First-principles data

## hydroxylated wz-ZnO(0001) (5.6 μ-OH nm⁻²), N atom (in C4H13N2Si; bonded to 2 C and Si; one of 2 alike) of the adsorbed product of the step O-H* + SiH(NMe2)3 → O-SiH(NMe2)2* + HNMe2, areal coverage of 0.92 per square nanometer
r2SCAN+rVV10 results
remark: the slab has an unscreened polarization field; the product may have lower forms
bond length d(N-C): 1.45 angstrom
bond length d(N-Si): 1.73 angstrom
z − z(top heavy atom of the adsorbate-free surface): 2.1 angstrom

## m-hafnium dioxide, Se_O defect, charge +1, spin 1/2, on the O site with 3 Hf at a mean 2.08 Å, about C1 symmetry, nucleus: O with 3 Hf at 2.05 to 2.25 Å, 2.44 Å from the atom with the most spin
PBEsol on HSE06 geometries results
remark: this charge is never the stable one
¹⁷O Fermi contact term: -29.7 MHz
¹⁷O anisotropic hfi parameter (A∥ − a)/2: -31.8 MHz
¹⁷O quadrupolar coupling constant C_Q: -1.81 MHz
net unpaired spin inside the atomic Voronoi polyhedron: 0.202 electrons

## β-trisilicon tetranitride (P63/m), C_Si–Ge_Si, net spin moment: 1 μB for charge +1, 0 μB for charge 0, metastable defect configuration for charge 0
r2SCAN results
remark: one vibration describes it poorly; from an extrapolated curve; such barriers missed their lab check, and real ones can be far lower
classical hole-capture energy barrier from the crossing of the configuration-coordinate curves, initial charge 0: 0.46 eV
Marcus-theory energy barrier to hole capture, initial charge 0: 0.25 eV

## F-covered Si(100) at 13.5 F atoms/nm², starting from the clean p(2×2) buckled-dimer surface, surface unit cell of 1.18 nm²
r2SCAN+rVV10 results
remark: a rebuilt layer, which a real surface needn't reach; this method missed its lab check on level shifts
change in the vacuum level from the unmodified surface, with potentials aligned deep in the slab: 1.07 eV

## loss of one F atom from adsorbed CF4 to the Rh(100) surface, leaving CF3* and F*
rev-vdW-DF2 results
remark: this method missed its lab check; the program warned about an electronic state
reaction barrier measured from the adsorbed reactant: 1.77 eV
E_a,app (from the gas-phase reactant): 1.62 eV

## amorphous InGaZnO_x (In/Ga/Zn molar ratio 3/2/1), O atom (bonded to 2 In and 1 Ga; 2.58 Å from the defect) at interstitial H (charge +1; as a hydroxyl; nearest metals In at 2.6 Å, In at 2.7 Å, In at 2.7 Å, Ga at 2.8 Å and In at 3.0 Å)
r2SCAN results
remark: such values missed their lab check; a learned potential made the glass
¹⁷O quadrupole coupling constant (C_Q): 3.42 MHz
EFG tensor asymmetry: 0.49

## amorphous Ga-Zn oxide (Ga:Zn = 1:2), Zn atom (bonded to 5 O; 3.83 Å from the defect) at an O vacancy (charge +2; the missing O was bonded to 1 Ga and 3 Zn; nearest metals Ga at 2.1 Å, Zn at 2.3 Å, Zn at 2.4 Å, Zn at 2.5 Å and Zn at 3.2 Å)
HSE06 on r2SCAN geometries results
remark: such values missed their lab check; a learned potential made the glass
⁶⁷Zn C_Q: -25.2 MHz

## amorphous In-Zn-O with In:Zn = 2:1, In atom (bonded to 6 O; 4.00 Å from the defect) at interstitial H (charge +1; as a hydroxyl; nearest metals Zn at 2.4 Å, In at 2.5 Å, In at 2.6 Å, In at 2.7 Å and Zn at 2.8 Å)
HSE06 on r2SCAN geometries results
remark: such values missed their lab check, which had only other elements; a learned potential made the glass
¹¹⁵In quadrupolar coupling constant C_Q: 149 MHz

## zinc blende Al0.75Sc0.25N with C on 4.17% of the anion sites and O on 4.17% of the anion sites, unstressed, disorder represented by a single Al36Sc12C2N44O2 quasirandom cell
r2SCAN+rVV10 results
remark: not checked against measurements
a: 4.497 angstrom

## H2S-covered zinc-blende ZnS(110) (one molecule per topmost Zn, degree of dissociation into SH and H equal to 1/3), band of the antisymmetric S-H stretch of hydrogen-bonded SH2 bonded to Zn (one mode per cell) at the reacting site after the step S-H* + MoO2Cl2 → S-MoO2Cl* + HCl, 1.2 nm² supercell
rev-vdW-DF2 results
remark: the product may have lower forms
average bond length for the stretching mode: 1.384 angstrom

## TiN(111)/orthorhombic Hf0.5Zr0.5O2/TiN(111) stack with 5.6 additional O atoms per nm², Ti atom (bonded to 2 N at 2.07 Å, 3 O at 2.07 to 2.29 Å and 1 F at 2.22 Å; bonded to the added F; in the electrode's outer plane that the polarization points towards) at F on N's site (1.0 Å into the electrode from the electrode's outer plane that the polarization points towards) in a stack
r2SCAN ΔSCF results
remark: atoms' shifts narrowly missed their lab check; one small model of the interface; the oxide has a head-to-head domain wall
Fermi-level-referenced Ti 2p3/2 binding energy (calibrated with one measured line): 454.63 eV
Ti 2p core-level shift relative to the mean binding energy inside the defect-free electrode: -0.52 eV

## the reaction HCOOH* → HCOO* + H* on Mo(321) precovered with 7.2 Cl per nm², 1.11 nm² cell
harmonic transition-state theory on optB88-vdW//rev-vdW-DF2 results
remark: the same calculation in rev-vdW-DF2 missed its lab check on clean surfaces' barriers; the layer rearranges into a higher form than its reference, and a lower one may exist
log₁₀ of the forward rate constant k_f (s⁻¹) at 200 °C: 11.9
log₁₀ of the forward rate constant k_f (s⁻¹) at 300 °C: 12.3
log₁₀ of the forward rate constant k_f (s⁻¹) at 400 °C: 12.6